DFT results

Pt_Rh defect 0.2 Å beneath the Al/Rh-terminated (110) surface of RhAl; BEEF-vdW on rescaled rev-vdW-DF2 geometries (remark: the same calculation in rev-vdW-DF2 missed its lab check on pure metals); energy to replace one rhodium atom with platinum using the elemental solids as reservoirs -0.37 eV; solute segregation energy (zero at the corresponding site 4.3 Å deep, negative where this site is more stable) -0.73 eV
the gas-phase dissociation Hf(SiH3)(OMe)3 → Hf(SiH3)(OMe)2 + OCH3; ωB97M-V//ωB97X-D3(BJ) (remark: not checked against measurements); 0 K bond dissociation energy 5.42 eV
amorphous WO3 with 4.1 OH per nm² (a model of tungsten's native oxide), reaction Ru(tmm)(CO)3 → Ru(tmm)(CO)2* + CO (Ru(tmm)(CO)3 = tricarbonyl(trimethylenemethane)ruthenium) at a full inhibitor layer of trimethoxy(propyl)silane (bound by Si(nPr)(OMe)3 + H* → SiC5H13O2* + CH4O; 2.0 per nm²), 1.46 nm² cell; r²SCAN+rVV10 (remark: not checked against measurements; one patch of a glass that a learned potential made); reaction energy from the separated reactants to the adsorbed products 1.29 eV; overall reaction energy, separated reactants to separated products 1.29 eV
gaseous IrClBr3, name: tribromochloroiridium; ωB97M-V//ωB97X-D3(BJ); iridium 5d content of the orbital containing the added electron in the relaxed negative ion 64 %; bromine 4p content of the orbital containing the added electron in the relaxed negative ion 27 %; chlorine 3p content of the orbital containing the added electron in the relaxed negative ion 9 %; √⟨r²⟩ of the excess-electron orbital at the anion's equilibrium structure 1.9 Å
W (110), bare, bis(tert-butylimido)bis(dimethylamido)molybdenum adsorbed, cell footprint 1.48 nm²; r²SCAN+rVV10; shortest adsorbate–surface N–W distance (N of the adsorbate, W of the surface) 1.96 Å; shortest adsorbate–surface Mo–W distance (Mo of the adsorbate, W of the surface) 2.66 Å; maximum fractional increase in the molecule's Mo-N bond length upon adsorption 19 %; sum of the Bader net atomic charges over the adsorbed molecule -1.73 e
amorphous organosilica (SiCOH) with a quarter of its siloxane linkages replaced by Si-CH₂-Si (represented by Si₃₂C₁₆O₄₈H₃₂), reaction Si-O + HBr → Si-Br + H-O of one molecule with one Si-O bond, one site picked for a low-lying TS, d(Si–O) = 1.64 Å, ∠Si–O–Si = 135°, attacked Si bound to 3 O + 1 C, leaving O to 2 Si; r²SCAN+rVV10 (remark: the glass is a bond-switching model); ZPVE contribution to the reactant-complex energy (w.r.t. the infinitely separated molecule and glass) 0.05 eV; zero-point energy correction to the reaction energy (relative to the free gas and the empty glass) 0.13 eV
otherwise Br-saturated Si(001)(2×1), reaction SiH2Cl2(g) → SiHCl2* + H* (dissociative adsorption) at the two atoms of one dimer (bare Si and bare Si), cell cross-section 2.36 nm² parallel to the surface; RPBE//r²SCAN+rVV10 (remark: r2SCAN+rVV10 missed its lab check on barriers); energy barrier measured from the adsorbed state 0.49 eV; apparent barrier referenced to separated reactants 0.66 eV; ΔE‡_rev 1.74 eV; overall kinetic barrier (largest cumulative energy climb between any state and a later one) 0.66 eV
Ni(CH3N(CH3)CHCH(CH3)O) adsorbed on Ni/Si-terminated NiSi(111); rev-vdW-DF2; internal Ni-N bond length of the adsorbate 2.01 Å; d_max(C-N) within the adsorbate 1.47 Å
CH₂C(CH₂)NCH(a) → CH₂C(CH₂)N(a) + CH(a) at the Si-terminated CoSi₂(111) surface; RPBE//rev-vdW-DF2; ETS − EIS, with the adsorbed reactant as initial state 0.87 eV
CH₃NC(CH₃)(O)NCH₃(a) → CH₃NC(CH₃)O(a) + CH₃N(a) on the rhodium (111) surface; optB88-vdW//rev-vdW-DF2 (remark: the same calculation in rev-vdW-DF2 missed its lab check); ETS − EIS, with the adsorbed reactant as initial state 0.24 eV
beta-Si₃N₄, point defect Vac_{N}, N site in a shell of 3 Si, mean radius 1.74 Å, charge states -2 and -3 with net moments of 1 μB and 0 μB respectively; HSE; mass-weighted displacement ΔQ between charge states -2 and -3 1.67 amu^½ Å; largest atomic displacement between the -2 and -3 charge states 0.15 Å
pristine AlN (101̄0) facet, O atom (in CH3O; bonded to C, and to Al of the surface) of reacted MeOH (split into CH3O (on Al) and H (on N)), adsorbate coverage of 1.08 per nm²; HSE06 ΔSCF on r²SCAN+rVV10 geometries (remark: not checked against measurements; other products may be lower); O 1s XPS chemical shift referenced to gaseous methanol (O bonded to H and C) -3.74 eV